First-principles data

We ran LDA on tetragonal RuNiLaGe2(100) (I-4m2) (8.1 Å film) and found that its computed bandgap energy is 0.00 eV.

We ran HSE on Ca2NiCu (R3m) and found that its computed bandgap energy is 0.00 eV.

When In4Hf3O12 (P1) is calculated with r²SCAN+rVV10, the computed bandgap energy is 3.20 eV.

We ran rev-vdW-DF2 on trigonal In5LuC3At6 (P31m) and found that its density of states N(E) averaged over approximately EF ± 0.4 eV is 0.336 states/eV per atom and its excess enthalpy over a mechanical mixture of P-3m1 Lu2CAt2 and P-3m1 In2CAt2 is -2.436 meV/atom.

We ran r²SCAN on tetragonal AlCo4Ti5 (P4/mmm) (remark: doubtful: it relaxed to a cell whose proportions differ from the given one's by over 8%) and found that its volume is 13.9 A^3/atom.

When monoclinic Ni2Pt(010) (C2/m) (3.7 Å film) is calculated with r²SCAN, the density of states N(E) averaged over approximately EF ± 0.2 eV is 1.220 states/eV per atom, the spin polarisation of the electronic states near the Fermi level is -72.79 % and the highest spin moment of any atom is 0.982 Bohr magnetons.

We ran PET-OMat-S (machine-learned potential) on orthorhombic Ni6PtPd3Co6 (Fmm2) and found that its G_Hill is 88.75 GPa, its Hill-averaged Young's modulus is 227.8 GPa, its max. Γ phonon freq. (computed cell) is 263.8 cm-1, its excess enthalpy over a mechanical mixture of Pmmm Co3Pt2Ni3 and Pmmm Co3Pd2Ni3 is -1.662 meV/atom, its Hill-averaged Poisson ratio is 0.283 and its longitudinal sound speed in the polycrystalline material is 5.293 km/s.

We ran SCAN+rVV10 on a (100) film of FePt8 (about 8 Å thick ({110} on the underlying cubic axes)) and found that its work function is 5.32 eV.

When monoclinic Zn6Cu2Mg (C2/m) is calculated with HSE, the density of states N(E) averaged over approximately EF ± 0.4 eV is 0.219 states/eV per atom.

We ran r²SCAN on tetragonal Al5Rh2Hf(100) (I4/mmm) (10.1 Å film) and found that its density of states N(E) averaged over approximately EF ± 0.2 eV is 0.535 states/eV per atom.

We ran TM on rhombohedral Cu2MgBa(11-20) (R-3m) (9.0 Å film) (remark: doubtful: it includes the strain energy of another functional's geometry) and found that its surface formation energy is 0.85 J/m².

When orthorhombic GaCu3 (Pmmn) is calculated with GGA-PBEsol, the volume is 12.2 A^3/atom.

We ran r²SCAN on trigonal Zr3Hf5C8 (P3m1) and found that its lattice constant a is 3.333 angstrom and its lattice constant c is 21.06 angstrom.

We ran N12 on the (0001) surface of La3Co3Sb (P63/m) (10.6 Å film) (remark: doubtful: it includes the strain energy of another functional's geometry) and found that its surface formation energy is 0.98 J/m².

We ran HSE on orthorhombic SnPbS2(010) (Pmmn) (8.8 Å film) and found that its computed bandgap energy is 0.91 eV. Experiment gives bulk SnPbS2 (Pnma) an optical gap of 1.05 eV.

We ran r²SCAN+D3(BJ)-ATM on monoclinic Zn2SrK2S4(010) (C2/m) (4.0 Å film) and found that its electron affinity χ is 1.71 eV.

When a neutral Mo vacancy defect (next to 2 Al, 4 Mo and 2 Ti) in monoclinic AlMo6Ti (C2/m) (24-atom cell) is calculated with r²SCAN, the density of states N(E) averaged over approximately EF ± 0.4 eV is 0.739 states/eV per atom.

We ran r²SCAN on a neutral Zr vacancy in ScZrSi (P4/nmm) (24-atom cell, from the pure elements) and found that its ΔEf is 1.76 eV.

We ran HSE on a neutral Ga-on-Ag antisite in La2AgGa2 (C2/m) (30-atom cell) and found that its density of states N(E) averaged over approximately EF ± 0.4 eV is 0.571 states/eV per atom.

When a neutral Al vacancy defect in trigonal AlIn5P5Sb (P3m1) (48-atom cell, from the pure elements) is calculated with GGA-PBEsol, the ΔEf is 3.85 eV.

We ran r²SCAN on tetragonal BiLiF4(101) (I4_1/a) (14.3 Å film) and found that its computed minimum direct band gap is 5.506 eV.

When tetragonal Ga2ZrHf (I4_1md) is calculated with r²SCAN, the incompressibility is 128 GPa.

When CdHg2SSeTe (Imm2) is calculated with PBE0 (remark: doubtful: it includes the strain energy of another functional's geometry), the excess enthalpy over a mechanical mixture of Imm2 Cd3SSeTe and Imm2 Hg3SSeTe is -9.853 meV/atom.

When cubic RuWGe2(110) (Fm-3m) (6.5 Å film) is calculated with HSE, the computed bandgap energy is 0.00 eV.